DFT results

Within RPBE on rescaled rev-vdW-DF2 geometries, Ni-terminated δ-Ni2Si(100) with Si substituted for one Ni atom 3.8 Å below the surface (c > a > b cell setting, Si does not stay on the site when relaxed) (remark: the same calculation in rev-vdW-DF2 missed its lab check on pure metals; the clean slab may be magnetic; run without spin, though it may be magnetic; a host atom moved far off its site) is found to have a formation energy of substitutional Si on the Ni site, referenced to solid Si and ferromagnetic solid Ni of 0.73 eV. A surface Zn atom (bonded to 3 O, and to O of the adsorbate; 1.1 Å below the adsorbate-free surface's top heavy atom) beside the adsorbed product of the step O-ZnEt* + H2O → O-Zn(OH)* + C2H6 (earlier: ZnEt2 binds at O-H and loses Et as C2H6) on amorphous InGaZnO4 with 6.9 OH groups/nm² (θ = 0.86 nm⁻²) was studied in r2SCAN+rVV10 (remark: one small patch, and a learned potential made the glass; the surface is metastable, as it has a lower form; the product may have lower forms), where its distance from Zn to its nearest bonded O neighbour equals 1.93 Å, its maximum bond distance r_max(Zn–O) equals 1.98 Å and its Zn(surface)-O(adsorbate) bond distance equals 2.02 Å. A Zn atom (bonded to 4 O; 3.38 Å from the defect) at interstitial H (charge +1; as a hydroxyl; nearest metals Ga at 2.3 Å, Zn at 2.4 Å, Ga at 3.3 Å, Zn at 3.3 Å and Zn at 3.4 Å) in amorphous In-Ga-Zn oxide (In:Ga:Zn = 1:3:2) was studied in r²SCAN (remark: not checked against measurements; a learned potential made the glass; without the cell's charged background, about 0.2 eV higher per unit of positive charge; with the core hole its sign may differ), where its Zn 1s BE shift (initial state only) vs. mean Zn BE of the defect-free film equals 0.01 eV and its Zn 1s binding energy shift in the initial-state approximation, relative to the same atom without the defect equals -0.04 eV. Within HSE, B on Si's site next to B on Si's site in α-quartz SiO2 [P3221] (charge -1, spin 1/2, about C1 symmetry, nucleus: O with 1 B at 1.43 Å and 1 Si at 1.59 Å, 2.39 Å from the atom with the most spin) is found to have an oxygen-17 hyperfine interaction tensor eigenvalue closest to zero of 4.53 MHz, a ¹⁷O HFC principal value A_ii (second largest in magnitude) of 4.64 MHz, a ¹⁷O A-tensor eigenvalue of largest magnitude of -26.8 MHz and a core-polarization contribution to the ¹⁷O isotropic hyperfine coupling constant of 8.42 MHz. Within r2SCAN+rVV10, N2O adsorbed on amorphous Al2O3 with 7.2 F per nm² (coverage 0.90 per nm², intact) (remark: one small patch, and a learned potential made the glass; the surface is metastable, as it has a lower form) is found to have an adsorbate net charge from Bader analysis of 0.01 e and a vacuum level shift ΔE_vac due to adsorption of -0.59 eV. Randomly placed Cl atoms on N sites in W2N [I41/amd] (12.0 per 100 lattice sites, or 36% of the N sites, atoms at rest, averaged over directions) was studied in r2SCAN + Kubo-Greenwood on PBEsol geometries (remark: not checked against measurements; the lattice partly rebuilt itself on relaxing; a cell changed shape, which a film might not allow; not fully relaxed), where its ρ_res equals 202 μΩ-cm and its ρ_res/c (c = defect concentration) equals 17 μΩ cm per % of sites. C adatom layer on NiAl(110) terminated by both Al and Ni atoms (surface cell area 0.94 nm²) was studied in optB88-vdW//rev-vdW-DF2 (remark: not checked against measurements; the surface itself rearranges), where its adsorbate formation energy averaged over the layer, 6.4 nm⁻², with chemical potentials set by CH4(g) and H2(g) equals 2.66 eV and its adsorbate formation energy averaged over the layer, 8.5 nm⁻², with chemical potentials set by CH4(g) and H2(g) equals 2.76 eV. Within rev-vdW-DF2, Ru(acac)2(CO)2 adsorbed on Al-terminated RuAl(100) precovered with 1.9 acac per nm² (1.61 nm² cell, acac: acetylacetonate) is found to have a minimum adsorbate–surface C–Al distance of 2.19 Å, a minimum adsorbate–surface O–Al distance of 1.83 Å, a r_max(C–C), adsorbate-internal bonds of 1.51 Å, a longest Ru-O bond length in the adsorbate of 2.26 Å, a longest C-O bond length in the adsorbate of 1.43 Å and a longest Ru-C bond length in the adsorbate of 1.94 Å. the gas-phase dissociative electron attachment e⁻ + Au(PMe3) → Au⁻ + PMe3 was studied in CCSD(T)//ωB97X-D3(BJ) (remark: not checked against measurements), where its thermodynamic threshold energy at 0 K equals -0.89 eV. hydroxylated m-HfO2(001) (7.6 bridging OH/nm²) after adsorption of 1.9 HCl/nm² (1.05 nm² surface cell) was studied in r2SCAN+rVV10 (remark: from a provisional projection), where its average Hf-O back-bond ICOHP before surface modification (bonds that stay intact, surface Hf that receives 1 added Cl) equals -5.05 eV and its back-bond strength as mean ICOHP after modification, intact Hf–O bonds of surface Hf bonded to 1 added Cl equals -4.55 eV. a free-standing ZrO2 slab (parent phase: polar orthorhombic Pca21, orientation: (001), cation layers: 2) (polar axis along c, bare slab, optimized in-plane lattice constants, areas and face labels from the as-cut cell and its polarization) was studied in LDA on r2SCAN+rVV10 geometries (remark: not checked against measurements; the film left that phase as it relaxed, and what it became depends on the search), where its slab energy in excess of the bulk crystal divided by the total area of both surfaces equals 0.949 J/m2, its excess energy over the monoclinic bulk crystal (space group P21/c) equals 830.7 meV per cation and its ΔE_vac (P+ surface minus P− surface) equals 0.00 eV. Within BEEF-vdW on rescaled rev-vdW-DF2 geometries, Ru_Si in CoSi2(111) (Si termination, depth 6.1 Å) (remark: the same calculation in rev-vdW-DF2 missed its lab check on pure metals; the thin clean slab is slightly more stable with its upper planes slid) is found to have a formation energy of substitutional Ru on the Si site (referenced to the elemental solids) of 0.37 eV. A Co-on-Si antisite (CoSi) in cubic cobalt monosilicide (CoSi) [#198] was studied in PBEsol + defect scattering theory (remark: not checked against measurements; only the initial slope, as a whole at.% may add far less; the functionals differ widely), where its residual resistivity per atomic percent in the dilute limit equals 175 μΩ cm per at.%. Within ωB97M-V//ωB97X-D3(BJ), gaseous HfEt (name: ethylhafnium) (remark: spin-contaminated) is found to have an E(cation, rearranged minimum) − E(cation, neutral geometry) of -0.11 eV. A freestanding 1.21-nm-diameter nanowire oriented along the [110] direction of cubic titanium nitride (TiN) [#225] (36 atoms/cell, cell formula Ti18N18) was studied in PBEsol on rescaled r2SCAN geometries, where its DOS at E_F equals 0.382 states/(eV atom). the gas-phase dissociation SiPh(OMe)2 → SiPh(OMe) + OCH3 was studied in r2SCAN-D4//ωB97X-D3(BJ) (remark: not checked against measurements), where its energy required to break the bond at T = 0 K equals 3.30 eV. the homogeneous gas-phase silylation step MoO2I2 + Si2H6 → MoO2(SiH3)I + SiH3I was studied in ωB97X-D3(BJ), where its transition-state entropy at 298 K and 1 bar (relative to the separated reactants, singlet path) equals -173.0 J/(mol K) and its zero-point contribution to the transition-state enthalpy (relative to the separated reactants, singlet path) equals 7.6 kJ/mol. Within transition-state theory on optB88-vdW//r2SCAN+rVV10, the reaction N-H* + MoOF4 → N-MoOF3* + HF on AlN(0001) with three NH2 and one NH3 per four surface Al atoms (surface cell area 1.00 nm², p = 10 Pa) (remark: r2SCAN+rVV10 missed its lab check on sticking probabilities; an unconfirmed saddle; includes a surface proton's move; other bonds change too; the polar slab has an unscreened field; the saddle may be that of another motion; with estimated vibrations) is found to have a log10 of the site-normalized net reaction rate in s⁻¹ at 150 °C, with competing channels neglected of 2.8, a log10 of the site-normalized net reaction rate in s⁻¹ at 250 °C, with competing channels neglected of 2.3, a log10 of the site-normalized net reaction rate in s⁻¹ at 350 °C, with competing channels neglected of 1.9 and a log10 of the site-normalized net reaction rate in s⁻¹ at 450 °C, with competing channels neglected of 1.7. Within CCSD(T)-corrected RPA+rSE//r2SCAN+rVV10, RuO4 adsorbed on β-Si3N4(0001) with 6.0 OH and 6.0 NH per nm² (coverage 0.67 per nm², intact) (remark: not checked against measurements; the surface is metastable, as it has a lower form) is found to have an E_ads (negative for stable adsorption) of -0.44 eV. Within harmonic transition-state theory on RPBE//rev-vdW-DF2, the reaction Ni(CH2CHCH2)(Cp)* + H* → Ni(Cp)* + CH3CHCH2* on Ni(111) (remark: the path may rise further; a much lower path may exist; only an estimate, as no saddle converged) is found to have a lg(k_f/s⁻¹) at 200 °C, site-normalised, unit coverages of 1.2, a lg(k_f/s⁻¹) at 300 °C, site-normalised, unit coverages of 3.2, a lg(k_f/s⁻¹) at 400 °C, site-normalised, unit coverages of 4.6 and a base-10 logarithm of the per-site reverse rate constant in s⁻¹ at 300 °C and unit coverages of -8.4. A substrate-free layer, 0.16 nm thick, parallel to the (100) plane of cubic molybdenum (Mo) [#229] (1 ML thick) was studied in RPBE on rescaled r2SCAN geometries (remark: not checked against measurements; the relaxation wasn't fully converged), where its energy per atom relative to the bulk crystal at 0 K equals 4.489 eV atom⁻¹ and its energy relative to bulk, normalised to the nominal surface area (T = 0 K) equals 3.57 J/m2. gaseous NH3 (name: ammonia) was studied in ωB97M-V//ωB97X-D3(BJ), where its N 2p character of the vertically ionized orbital equals 91 %, its N 2s character of the vertically ionized orbital equals 8 % and its hole-orbital RMS radius (vertical ionisation) equals 1.0 Å. Within GGA-PBEsol, antipolar orthorhombic (Pbca) Hf0.5Zr0.5O2 with Sb on 18.8% of the cation sites and compensating vacancies on 4.69% of the O sites (stress-free, one quasi-random Hf13Zr13Sb6O61 cell) (remark: not checked against measurements; the antipolar phase is strongly distorted) is found to have a shortest edge length of the pseudo-cubic unit cell of 5.049 Å, an intermediate pseudocubic lattice parameter of 5.123 Å and a longest pseudocubic lattice constant of 5.294 Å. Within RPBE on rescaled rev-vdW-DF2 geometries, Zn in place of one Al atom 4.7 Å below the Al(111) surface (remark: the same calculation in rev-vdW-DF2 missed its lab check on pure metals) is found to have a formation energy of substitutional Zn on the Al site (referenced to the elemental solids) of 0.11 eV.